* InGaPSb [P3m1], fixed InGaAsSb cell: PET-OMAD-S (machine-learned potential) elastic constant C44 21.38 GPa, Poisson's ratio (Hill) 0.259, longitudinal wave speed cL in a polycrystal 3.836 km s⁻¹, shear sound speed (polycrystalline) 2.188 km s⁻¹, Debye temperature ΘD from the average sound velocity 237.2 K
* TaNb2ZrN4 [R3m]: PET-MAD-S 1.6 (machine-learned potential) elastic constant C44 150.3 GPa, Poisson's ratio (Hill) 0.317, longitudinal wave speed cL in a polycrystal 6.226 km s⁻¹, shear sound speed (polycrystalline) 3.221 km s⁻¹, Debye temperature ΘD from the average sound velocity 480.3 K